LuUO4 (R-3m); r2SCAN+U; total magnetic moment per atom: 0.00 μ_B/atom
CuHAsO4 (Pc, monoclinic); r²SCAN; total magnetic moment per atom: 0.00 μ_B/atom
UNi2 (Fd-3m, cubic); r²SCAN; total magnetic moment per atom: 0.00 μ_B/atom; vs lab value: UNi2 (P63/mmc): saturation moment per atom = 0.04 μB
MnPd2F6 (P42/mnm, tetragonal); r2SCAN+U; total magnetic moment per atom: 0.00 μ_B/atom